Computed values

* (110) Cu3Ti2Nb2O12 surface (#201): r2SCAN+U (remark: may be polar) γ_surf 1.27 J/m^2